* CoNi3Al4 (space group Im-3m): MEAM (force field) mixing enthalpy with respect to Pm-3m CoAl and Pm-3m NiAl 45.25 meV per atom